First-principles data

We ran r2SCAN on the (11-20) surface of Mg in #194 (slab: 15.9 Å, cut: stepped, 2D cell: 5.14 Å × 10.99 Å) and found that its work function is 3.59 eV. As measured, Mg (phase not stated) has a work function of 3.66 eV (relatively uncertain value, photoemission). When cleavage fracture on a (100) plane decorated with Ir_Mo substitutional defects in Mo in #229 (Γ_Ir = 2.52 nm⁻² (1 per 4 primitive 2D cells), cell charge q = 0, cut between atomic planes spaced by 1.58 Å, post-cleavage state with Ir on the geometry-optimized surface) is calculated with r2SCAN (remark: r2SCAN probably overstates the clean faces' magnetism), the work function (of the face with Ir) is 3.91 eV. When the (132) surface of Ni in Fm-3m (unreconstructed, vicinal to (111)) is calculated with r2SCAN+rVV10 on rescaled PBEsol geometries (remark: not checked against measurements), the work function is 4.49 eV. In the lab, Ni (fcc, Fm-3m) shows a work function of 5.15 eV. We ran r2SCAN+rVV10 on the O-covered Rh(111) surface at θ = 0.25 ML (remark: the slab's magnetism may be an artefact; the added element's arrangement is assumed) and found that its work function is 5.75 eV.